Formula & Case & Method & Remark & γ_GSF [mJ/m²] \\
\hline
(111) generalized stacking fault at the midpoint of the 1/6[112̄] shear in an fcc Cu₀.₇₅Pd₀.₂₅ random solid solution & no solute redistribution & r2SCAN meta-GGA & not checked against measurements & 167 \\
(111) generalized stacking fault at the midpoint of the 1/6[112̄] shear in an fcc Ir₀.₆₆₇Ru₀.₃₃₃ random solid solution & no solute redistribution & RPBE on r²SCAN geometries & not checked against measurements & 657 \\
(111) generalized stacking fault at the midpoint of the 1/6[112̄] shear in an fcc Ag₀.₉₁₇In₀.₀₈₃ random solid solution & no solute redistribution & PBEsol on r²SCAN geometries & not checked against measurements & 102 \\
the midpoint of the slip by 1/6[11-2] on (111) in a random fcc Cu0.75Au0.25 alloy & without segregation & PBEsol on r²SCAN geometries & not checked against measurements & 146 \\
the midpoint of the slip by 1/6[11-2] on (111) in a random fcc Ag0.5Pd0.5 alloy & without segregation & PBEsol on r²SCAN geometries & not checked against measurements & 180 \\
(111) generalized stacking fault at the midpoint of the 1/6[112̄] shear in an fcc Cu₀.₅Pt₀.₅ random solid solution & no solute redistribution & RPBE on r²SCAN geometries & not checked against measurements & 211 \\
the midpoint of the slip by 1/6[11-2] on (111) in a random fcc Ir0.5Pt0.5 alloy & without segregation & r2SCAN meta-GGA & not checked against measurements & 419 \\
(111) generalized stacking fault at the midpoint of the 1/6[112̄] shear in an fcc Cu₀.₉₁₇Ti₀.₀₈₃ random solid solution & no solute redistribution & r2SCAN meta-GGA & not checked against measurements; a lower, probably false magnetic state was set aside; this method probably overstates the magnetism & 157 \\
half-way point of a 1/3[11̄00] shear on the (0001) plane of a random hcp Ti₀.₅Zr₀.₅ alloy & no solute redistribution & RPBE on r²SCAN geometries & not checked against measurements & 243 \\
random substitutional bcc W₀.₂₅Ta₀.₇₅ alloy at the midpoint of the (110) GSFE curve for slip vector 1/2[11̄1] & no solute redistribution & RPBE on r²SCAN geometries & not checked against measurements & 921 \\
half-way point of a 1/3[11̄00] shear on the (0001) plane of a random hcp Ru₀.₉₁₇Al₀.₀₈₃ alloy & no solute redistribution & PBEsol on r²SCAN geometries & not checked against measurements & 824 \\
the midpoint of the slip by 1/6[11-2] on (111) in a random fcc Cu0.917Ni0.083 alloy & without segregation & PBEsol on r²SCAN geometries & not checked against measurements & 206 \\
the midpoint of the slip by 1/3[1-100] on (0001) in a random hcp Ti0.917Al0.083 alloy & without segregation & PBEsol on r²SCAN geometries & not checked against measurements & 281 \\
random substitutional bcc W₀.₇₅V₀.₂₅ alloy at the midpoint of the (110) GSFE curve for slip vector 1/2[11̄1] & no solute redistribution & r2SCAN meta-GGA & not checked against measurements & 1843 \\
the midpoint of the slip by 1/6[11-2] on (111) in a random fcc Au0.917Ni0.083 alloy & without segregation & RPBE on r²SCAN geometries & not checked against measurements & 75.2 \\
random substitutional bcc Mo₀.₉₁₇Nb₀.₀₈₃ alloy at the midpoint of the (110) GSFE curve for slip vector 1/2[11̄1] & no solute redistribution & RPBE on r²SCAN geometries & not checked against measurements & 1422 \\
(111) generalized stacking fault at the midpoint of the 1/6[112̄] shear in an fcc Cu₀.₈₃₃Zn₀.₁₆₇ random solid solution & no solute redistribution & RPBE on r²SCAN geometries & not checked against measurements & 127 \\
the midpoint of the slip by 1/6[11-2] on (111) in a random fcc Ag0.75Cu0.25 alloy & without segregation & RPBE on r²SCAN geometries & not checked against measurements & 79.1 \\
the midpoint of the slip by 1/3[1-100] on (0001) in a random hcp Ru0.5Re0.5 alloy & without segregation & RPBE on r²SCAN geometries & not checked against measurements & 850 \\
half-way point of a 1/3[11̄00] shear on the (0001) plane of a random hcp Ru₀.₉₁₇Ti₀.₀₈₃ alloy & no solute redistribution & PBEsol on r²SCAN geometries & not checked against measurements & 855 \\
(111) generalized stacking fault at the midpoint of the 1/6[112̄] shear in an fcc Ag₀.₉₁₇Al₀.₀₈₃ random solid solution & no solute redistribution & RPBE on r²SCAN geometries & not checked against measurements & 77.2 \\
the midpoint of the slip by 1/2[1-11] on (110) in a random bcc W0.833Re0.167 alloy & without segregation & PBEsol on r²SCAN geometries & not checked against measurements & 1507 \\
half-way point of a 1/3[11̄00] shear on the (0001) plane of a random hcp Ru₀.₉₁₇W₀.₀₈₃ alloy & no solute redistribution & r2SCAN meta-GGA & not checked against measurements & 921 \\
(111) generalized stacking fault at the midpoint of the 1/6[112̄] shear in an fcc Au₀.₅Pd₀.₅ random solid solution & no solute redistribution & PBEsol on r²SCAN geometries & not checked against measurements & 187 \\
(111) generalized stacking fault at the midpoint of the 1/6[112̄] shear in an fcc Ir₀.₇₅Rh₀.₂₅ random solid solution & no solute redistribution & PBEsol on r²SCAN geometries & not checked against measurements & 675 \\
half-way point of a 1/3[11̄00] shear on the (0001) plane of a random hcp Ru₀.₈₃₃Rh₀.₁₆₇ alloy & no solute redistribution & RPBE on r²SCAN geometries & not checked against measurements & 790 \\
random substitutional bcc W₀.₈₃₃Ti₀.₁₆₇ alloy at the midpoint of the (110) GSFE curve for slip vector 1/2[11̄1] & no solute redistribution & RPBE on r²SCAN geometries & not checked against measurements & 1535 \\
random substitutional bcc Mo₀.₅Nb₀.₅ alloy at the midpoint of the (110) GSFE curve for slip vector 1/2[11̄1] & no solute redistribution & PBEsol on r²SCAN geometries & not checked against measurements & 1313 \\
(111) generalized stacking fault at the midpoint of the 1/6[112̄] shear in an fcc Ag₀.₇₅Au₀.₂₅ random solid solution & no solute redistribution & RPBE on r²SCAN geometries & not checked against measurements & 84.6 \\
the midpoint of the slip by 1/2[1-11] on (110) in a random bcc Mo0.75Nb0.25 alloy & without segregation & PBEsol on r²SCAN geometries & not checked against measurements & 1548 \\
random substitutional bcc W₀.₂₅Mo₀.₇₅ alloy at the midpoint of the (110) GSFE curve for slip vector 1/2[11̄1] & no solute redistribution & PBEsol on r²SCAN geometries & not checked against measurements & 1585 \\
random substitutional bcc Mo₀.₇₅Ti₀.₂₅ alloy at the midpoint of the (110) GSFE curve for slip vector 1/2[11̄1] & no solute redistribution & PBEsol on r²SCAN geometries & not checked against measurements & 1317 \\